At the r2SCAN+rVV10 level, rhombohedral Bi<sub>3</sub>SbTe<sub>6</sub> (R-3m, rhombohedral) shows a NN Sb–Te separation of 2.99 Å and a NN Bi–Te separation of 3.06 Å. At the r2SCAN level, an electron trapped by its own lattice distortion in orthorhombic calcium bismuth tantalate shows an E<sub>ST</sub> of 0.05 eV, an energy level below the conduction band minimum of 0.72 eV and a lattice distortion energy of 0.67 eV. According to r2SCAN+rVV10 with HSE06 band edges, interstitial H in HgCd3Te4 (I-42m) (in the growth that favours it most) has a defect formation energy at the valence band maximum (q = +1) of 1.12 eV and a defect formation energy at the valence band maximum (q = -1) of 3.20 eV. According to HSE06, O<sub>As</sub> in wurtzite indium monoarsenide (P6<sub>3</sub>mc, hexagonal) has a donor level (+/0) above E<sub>v</sub> of 0.47 eV and a donor level (+/0) below E<sub>c</sub> of 0.00 eV. According to HSE06, the Nb<sub>Mo</sub>-P<sub>S</sub> associate in 2H-moly disulfide (P6<sub>3</sub>/mmc, hexagonal) has a net spin moment at charge 0 of 0 μ_B, a net spin moment at charge -1 of 1 μ_B and a net spin moment at charge -2 of 0 μ_B. At the r2SCAN with HSE06 band edges level, Er on Cu's site in CuMg2AlSe4 (I-42m) shows a number of unpaired non-4f electrons (q = +2) of 0.00, a number of unpaired non-4f electrons (q = +1) of 1 and a number of unpaired non-4f electrons (q = 0) of 0.00. According to r2SCAN+U, the (100) surface of Na2UO2(BO3) (Cmcm) (ending in NaO over UO3B) has a magnetization integrated within the sphere around each topmost U atom of 0.77 μ_B. According to r2SCAN with HSE06 band edges, Mg on Zn's site in ZnSeO3 (Pnma) (in the growth that favours it most) has a formation energy for E<sub>F</sub> in the middle of the band gap of 0.11 eV. According to r2SCAN, Va<sub>O</sub><sup>×</sup> in rhombohedral Sc<sub>6</sub>TeO<sub>12</sub> (R-3, rhombohedral) (at (0.03, 0.19, 0.88), Wyckoff 18f, μ_O at the O-rich limit) has an E<sub>form</sub> of 3.38 eV. At the r2SCAN+rVV10 with HSE06 band edges level, N<sub>Se</sub> in monoclinic Si<sub>2</sub>Se<sub>3</sub>S (Cm, monoclinic) (site 2a: 0.37 0 0.09) (remark: further charges may be stable) shows an acceptor level (0/-) above E<sub>v</sub> of 1.29 eV and an acceptor level (0/-) below E<sub>c</sub> of 1.60 eV. At the HSE06 level, the P<sub>Si</sub>-Si<sub>Hf</sub> associate in tetragonal hafnium(IV) silicate (I4<sub>1</sub>/amd, tetragonal) shows a donor level (+/0) above E<sub>v</sub> of 5.02 eV, a donor level (+/0) below E<sub>c</sub> of 2.22 eV, an acceptor level (0/-) above E<sub>v</sub> of 5.13 eV and an acceptor level (0/-) below E<sub>c</sub> of 2.11 eV. At the r2SCAN level, dilute-limit Sb incorporation in orthorhombic titanium monosilicide (Cmcm, orthorhombic) (remark: it replaces Si; with a chemical potential of -0.54 eV for the replaced atom) shows a solution energy E<sub>sol</sub> (elemental solute reference) of 1.50 eV. According to r2SCAN+rVV10 with HSE06 band edges, H<sub>i</sub> in tetragonal Bi<sub>2</sub>OS<sub>2</sub> (P4/nmm, tetragonal) (at the chemical potential limit most favorable to the defect) has a defect formation energy at the valence band maximum (q = +1) of -0.07 eV, a defect formation energy at the valence band maximum (q = 0) of 1.21 eV and a defect formation energy at the valence band maximum (q = -1) of 3.16 eV. At the r2SCAN with HSE06 band edges level, Al<sub>i</sub> in tetragonal InAlP<sub>2</sub> (P-4m2, tetragonal) (remark: further charges may be stable) shows a ZPL of the conduction-band-to-defect transition (initial charge state +3) of 1.23 eV, a lattice relaxation energy for electron capture by the +3 charge state of 0.06 eV, a vertical emission energy for radiative electron capture by the +3 state of 1.17 eV and a spectral width of the emission at T = 300 K (e⁻ capture, initial q = +3) of 0.14 eV. At the r2SCAN level, the (100) facet of tetragonal K<sub>2</sub>SrP<sub>4</sub>O<sub>12</sub> (I-4, tetragonal) (O termination above a half layer of O, P, 3 O, P and O, from the bulk band edges) shows an electron affinity of 2.98 eV. At the r2SCAN with HSE06 band edges level, C on N's site in CaMg3SiN4 (I41/a) (site 16f at 0.05 0.43 0.7, in the growth that favours it most) shows a defect formation energy at the valence band maximum (q = +1) of 0.81 eV, a defect formation energy at the valence band maximum (q = 0) of 1.76 eV and a defect formation energy at the valence band maximum (q = -1) of 3.42 eV. According to HSE06, the (20-1) facet of monoclinic Si<sub>2</sub>Te<sub>3</sub>S (Cm, monoclinic) (Te termination above S, from the bulk band edges) has a VBM depth below vacuum of 5.66 eV. At the r2SCAN with HSE06 band edges level, K<sub>Ba</sub> in monoclinic Ba<sub>2</sub>LaTaO<sub>6</sub> (C2/m, monoclinic) shows a spectral width of the emission at T = 300 K (e⁻ capture, initial q = 0) of 0.73 eV. At the r2SCAN with HSE06 band edges level, Va<sub>Al</sub> in tetragonal Al<sub>2</sub>AsP (P-4m2, tetragonal) (at the chemical potential limit most favorable to the defect) (remark: further charges may be stable) shows a defect formation energy at the valence band maximum (q = -3) of 7.63 eV. According to r2SCAN with HSE06 band edges, Sn<sub>S</sub> in cubic stannic sulfide (Fd-3m, cubic) (at the chemical potential limit most favorable to the defect) (remark: further charges may be stable) has a defect formation energy at the valence band maximum (q = -2) of 6.50 eV. At the r2SCAN level, the (10-10) facet of hexagonal ScPdGe (P-62m, hexagonal) (a half layer of Pd termination above Ge and, on the other side, a half layer of Pd termination above ScPdGe) shows a surface energy γ̄ (mean of top and bottom surfaces) of 1.64 J m-2 and a directionally averaged mean tensile surface stress f of 1.5 N/m. According to r2SCAN with HSE06 band edges, Fe<sub>Ga</sub> in monoclinic GaAl<sub>3</sub>N<sub>4</sub> (Cm, monoclinic) (at the chemical potential limit most favorable to the defect) has a formation energy for E<sub>F</sub> in the middle of the band gap of 1.39 eV. According to HSE06, the Si<sub>N</sub>-H<sub>i</sub> associate in beta-trisilicon tetranitride has a net spin moment at charge +2 of 0 μ_B, a net spin moment at charge 0 of 0 μ_B and a net spin moment at charge -2 of 0 μ_B. According to r2SCAN, a (001)-oriented NdRu2P2 surface (I4/mmm, tetragonal) (a half layer of Nd termination above P) has a direction-averaged surface stress (tensile positive) of 0.3 N/m. At the r2SCAN level, Va<sub>O</sub><sup>×</sup> in trigonal CaIr<sub>2</sub>O<sub>6</sub> (P-31m, trigonal) (O-rich chemical potentials) shows an E<sub>form</sub> of 3.00 eV. At the DD-RSH-CAM level, Va<sub>N</sub> in cubic boron nitride (F-43m, cubic) (remark: further charges may be stable) shows a triple donor level (3+/2+) above E<sub>v</sub> of 1.00 eV, a triple donor level (3+/2+) below E<sub>c</sub> of 5.56 eV, a double donor level (2+/+) above E<sub>v</sub> of 1.20 eV, a double donor level (2+/+) below E<sub>c</sub> of 5.36 eV, a transition level (+/3-) above E<sub>v</sub> of 5.06 eV and a transition level (+/3-) below E<sub>c</sub> of 1.50 eV. At the r2SCAN+rVV10 level, the (01-12) facet of rhombohedral Rb<sub>4</sub>CdBr<sub>6</sub> (R-3c, rhombohedral) (Br termination above 2 Rb, from the bulk band edges) shows a VBM depth below vacuum of 6.84 eV. At the HSE06 level, H<sub>i</sub> in cubic In<sub>3</sub>AlSb<sub>4</sub> (P-43m, cubic) shows a transition level (+/-) above E<sub>v</sub> of 0.58 eV and a transition level (+/-) below E<sub>c</sub> of 0.26 eV. According to r2SCAN+rVV10 with HSE06 band edges, a vanadium-for-Sb substitution in monoclinic Ag<sub>3</sub>SbSe<sub>2</sub>S<sub>2</sub> (C2, monoclinic) (at the chemical potential limit most favorable to the defect) has a defect formation energy at the valence band maximum (q = +2) of 1.03 eV, a defect formation energy at the valence band maximum (q = +1) of 0.62 eV, a defect formation energy at the valence band maximum (q = 0) of 0.39 eV and a defect formation energy at the valence band maximum (q = -1) of 2.00 eV. According to r2SCAN, hexagonal Hf<sub>2</sub>GaC (P6<sub>3</sub>/mmc, hexagonal) has a theoretical fundamental gap including spin–orbit effects of 0.00 eV. At the r2SCAN with HSE06 band edges level, Mg<sub>i</sub> in orthorhombic magnesium orthogermanate (Imma, orthorhombic) (at the chemical potential limit most favorable to the defect) (remark: further charges may be stable) shows a defect formation energy at the valence band maximum (q = +2) of -2.30 eV. According to HSE06, the (010) facet of orthorhombic RhAsS (Pca2<sub>1</sub>, orthorhombic) (S termination above Rh, from the bulk band edges) has a VBM depth below vacuum of 6.12 eV.